DFT results

Au6In (space group P4/mmm), gallium-on-indium substitution (Ga_{In}), 1 in 4; GGA-PBEsol (remark: doubtful); average DOS within approximately ±0.4 eV of the Fermi level 0.314 states/eV per atom
Ca2TiIr3 (space group P63/mmc), neutral Ca-on-Ir antisite, 36-atom cell; HISS; average DOS within approximately ±0.4 eV of the Fermi level 0.423 states/eV per atom
GaS8Ti2V2 (space group Imm2), hafnium-on-titanium substitution (Hf_{Ti}), 1 in 4; MVS; average DOS within approximately ±0.4 eV of the Fermi level 0.384 states/eV per atom; spin polarization near the Fermi level 14.02 %; net spin magnetic moment per cell 7.423 μ_B; largest single-site spin moment (m_max) 1.491 μ_B
Cu11Sb3 (space group Pm), neutral missing copper atom (V_{Cu}) (site 2 of 11), 28-atom cell; HISS; average DOS within approximately ±0.4 eV of the Fermi level 0.193 states/eV per atom
TaMo7N8 (space group Cm), neutral Mo vacancy (site 3 of 5), 32-atom cell; r²SCAN; average DOS within approximately ±0.4 eV of the Fermi level 0.402 states/eV per atom
CaGe2Rh (space group C2/m); r²SCAN; average DOS within approximately ±0.4 eV of the Fermi level 0.471 states/eV per atom
Sc6Bi2SbSe3 (space group C2/m); r²SCAN; average DOS within approximately ±0.4 eV of the Fermi level 0.496 states/eV per atom; G_Hill 45.20 GPa; modulus of elasticity (Hill average) 112.6 GPa; mixing enthalpy with respect to R-3m Sc2BiSe and R-3m Sc2SbSe 1.130 meV atom⁻¹; VRH Poisson's ratio 0.246; polycrystalline longitudinal sound velocity 4.648 km/s
platinum (space group I4/mmm); HSE; average DOS within approximately ±0.4 eV of the Fermi level 1.191 states/eV per atom